Calculated properties

Task: estimate the B3LYP-D4/C-PCM with no outer waters result for [Ru(OH)4(H2O)2] in water (octahedrally coordinated, triplet spin state).
Answer: shortest Ru–O(hydroxide) distance 1.929 Å, largest Ru–O(hydroxido) bond distance 1.952 Å, min. Ru–water bond length 2.162 Å and longest Ru–O(aqua) distance 2.179 Å